{"compound": "Rb4PoS", "space_group": "R-3m", "method": "HSE06 hybrid DFT", "calculated band gap Eg [eV]": 2.19}
{"compound": "Tl2PbI2Br2", "space_group": "I4/mmm", "method": "r2SCAN shifted to the HSE06 gap with spin–orbit coupling", "ordinary index no at 589 nm (E ⊥ c)": 2.44, "index of refraction along c at a wavelength of 589 nm": 3.05}
{"compound": "ScMgRu4Ga2", "space_group": "P4/mmm", "method": "r2SCAN meta-GGA", "real permittivity ε′ at 633 nm": -2.4, "imaginary part of the dielectric function at 633 nm": 7.3}
{"compound": "Ti2Pd3In", "space_group": "P-3m1", "method": "r2SCAN meta-GGA", "lightness (L*)": 72, "colour parameter a*": 3, "yellowness (b*)": 2, "C*ab": 3}
{"compound": "In2SnGeBr6", "space_group": "P4mm", "method": "r2SCAN+rVV10 shifted to the HSE06 gap", "calculated energy difference ΔE (absorption onset minus band gap) [eV]": 0.04, "direct absorption edge (α = 10 μm⁻¹) [eV]": 2.04, "absorption coefficient at 589 nm from direct transitions [per μm]": 11, "ideal solar cell efficiency η (thickness L = 0.5 μm, direct absorption) [%]": 29.6}
{"compound": "K2PbHfTe4", "space_group": "P2/m", "method": "r2SCAN+rVV10", "mean Bader basin volume V_Bader of K [Å^3]": 22.7, "mean Bader basin volume V_Bader of Pb [Å^3]": 26.8, "mean Bader basin volume V_Bader of Hf [Å^3]": 15.8, "mean Bader basin volume V_Bader of Te [Å^3]": 47.0}
{"compound": "FeNi6Pd2", "space_group": "C2/m", "method": "r2SCAN meta-GGA", "G [GPa]": 85.9, "Young's modulus (Y) [GPa]": 226, "Poisson's coefficient ν": 0.31, "mass density [g cm⁻³]": 9.74, "bulk modulus (K) [GPa]": 203, "universal elastic anisotropy index": 0.85}
{"compound": "Sc2Zr3Sb3", "space_group": "P63/mcm", "method": "r2SCAN meta-GGA", "number of electrons in occupied 3d states per Sc atom": 2.1, "occupied Sc 3d band centre relative to EF [eV]": -1.99, "number of electrons in occupied 4d states per Zr atom": 3.2, "occupied Zr 4d band centre relative to EF [eV]": -1.99, "number of electrons in occupied 5s states per Sb atom": 1.5, "occupied Sb 5s band centre relative to EF [eV]": -10.50}